Simulation summary

According to r2SCAN, Ti4Si3Ge in P2/m (+3% uniaxial strain along [100]) has a longest distance from Ge to its first shell of neighbours of 3.042 Å and a mean transverse strain of -0.715 %.
According to r2SCAN, ZrCo5NiGe6 in Cmm2 has a longest distance from Ge to its first shell of neighbours of 2.641 Å.
At the r2SCAN level, Ge2Si11C in Imm2 (pressure: 12 GPa) shows a longest distance from Ge to its first shell of neighbours of 2.289 Å and a change in volume of -9.287 %.
According to r2SCAN, Ba3Ge4 in Immm (pressure: 6 GPa) has a longest distance from Ge to its first shell of neighbours of 2.488 Å and a change in volume of -11.47 %.
At the r2SCAN level, Co4Al2Si3Ge in Cm (pressure: 15 GPa) shows a longest distance from Ge to its first shell of neighbours of 2.744 Å and a change in volume of -6.627 %.
At the r2SCAN level, post-perovskite magnesium metagermanate in Cmcm (-1% (001) biaxial strain) shows a longest distance from Ge to its first shell of neighbours of 1.905 Å and a strain normal to the (001) plane of 0.437 %.
At the r2SCAN level, GeSi13 in Cm (uniaxially strained by -1.6% along [010]) shows a longest distance from Ge to its first shell of neighbours of 2.396 Å and a mean transverse strain of 0.318 %.
According to r2SCAN, La3Ru2Ge3 in C2/m (-2% (010) biaxial strain) has a longest distance from Ge to its first shell of neighbours of 3.646 Å and a strain normal to the (010) plane of 0.854 %.
At the r2SCAN level, SnSi3C2Ge2 in Cm (at 1.5 GPa) shows a longest distance from Ge to its first shell of neighbours of 2.769 Å and a change in volume of -1.479 %.
At the HSE06 level, monoclinic copper germanium sulfide in Cc (-2% (100) biaxial strain) shows a longest distance from Ge to its first shell of neighbours of 2.305 Å.
According to r2SCAN, ZrPtGe in Pnma (+0.5% (001) biaxial strain) has a longest distance from Ge to its first shell of neighbours of 2.907 Å and a strain normal to the (001) plane of -0.370 %.
According to r2SCAN, Zr3Ni4Ge4 in Immm has a longest distance from Ge to its first shell of neighbours of 2.875 Å.
According to HSE06, HfTiGe2O8 in Imm2 (-0.75% (001) biaxial strain) has a longest distance from Ge to its first shell of neighbours of 1.986 Å and a strain normal to the (001) plane of 0.504 %.
At the r2SCAN level, Cu4SiGeTe6 in Cm (-1.6% biaxial strain in the (100) plane) shows a longest distance from Ge to its first shell of neighbours of 2.744 Å and a strain normal to the (100) plane of 1.071 %.
At the r2SCAN level, La2TiGeO7 in Cmc21 shows a longest distance from Ge to its first shell of neighbours of 2.073 Å.
According to r2SCAN, Sc2Al3SiGe in P-1 has a longest distance from Ge to its first shell of neighbours of 2.922 Å.
According to r2SCAN, Ge2Si2C in Imm2 (pressure: 12 GPa) has a longest distance from Ge to its first shell of neighbours of 2.312 Å and a change in volume of -8.629 %.
According to r2SCAN, LaY3Ge2Mo2O16 in C2 (-1.5% biaxial strain in the (010) plane) has a longest distance from Ge to its first shell of neighbours of 1.788 Å and a strain normal to the (010) plane of 1.310 %.
According to r2SCAN, Ba3Ga2Ge2 in Immm (+2.4% (001) biaxial strain) has a longest distance from Ge to its first shell of neighbours of 2.628 Å and a strain normal to the (001) plane of -1.481 %.
At the r2SCAN level, Ge6Se5Te in C2/m (at 8 GPa) shows a longest distance from Ge to its first shell of neighbours of 2.825 Å and a change in volume of -12.32 %.
At the r2SCAN level, La4FeCuCo2Ge8 in Cm (pressure: 7.5 GPa) shows a longest distance from Ge to its first shell of neighbours of 2.532 Å and a change in volume of -6.352 %.
According to r2SCAN, SrNiGe2 in Cmcm (+1.2% (010) biaxial strain) has a longest distance from Ge to its first shell of neighbours of 2.588 Å and a strain normal to the (010) plane of -1.043 %.
According to r2SCAN, Sc6SnGeS4 in C2/m (-2% uniaxial strain along [010]) has a longest distance from Ge to its first shell of neighbours of 2.757 Å and a mean transverse strain of 0.597 %.
At the r2SCAN level, Zr3Ni4Si3Ge in Imm2 (-3% (001) biaxial strain) shows a longest distance from Ge to its first shell of neighbours of 2.771 Å and a strain normal to the (001) plane of 2.205 %.
According to r2SCAN, Pb3Ge5Se2Te6 in Cm (-0.5% uniaxial strain along [100]) has a longest distance from Ge to its first shell of neighbours of 3.461 Å.
According to r2SCAN, SnGe2SiO8 in Cmmm (uniaxially strained by +1.6% along [010]) has a longest distance from Ge to its first shell of neighbours of 1.914 Å and a mean transverse strain of -0.147 %.
According to HSE06, PdGeS in Pca21 (-0.75% biaxial strain in the (010) plane) has a longest distance from Ge to its first shell of neighbours of 2.461 Å and a strain normal to the (010) plane of 0.404 %.
According to HSE06+D3, CH3GeNO in Pnma (pressure: 4 GPa) has a longest distance from Ge to its first shell of neighbours of 1.512 Å and a change in volume of -21.71 %.
At the r2SCAN level, Y2WMoGe2C in Cm (uniaxially strained by -1.5% along [001]) shows a longest distance from Ge to its first shell of neighbours of 2.641 Å and a mean transverse strain of 0.434 %.
According to r2SCAN, Cu2CdGeS2Te2 in Ama2 (+1.6% biaxial strain in the (100) plane) has a longest distance from Ge to its first shell of neighbours of 2.620 Å and a strain normal to the (100) plane of -1.224 %.
At the HSE06 level, Cu4Hg2SiGeS4Se4 in P1 (pressure: 8 GPa) shows a longest distance from Ge to its first shell of neighbours of 2.321 Å and a change in volume of -9.202 %.
At the r2SCAN level, ordered Sn0.5Ge0.5 in C2/m (-3.6% (010) biaxial strain) shows a longest distance from Ge to its first shell of neighbours of 2.540 Å.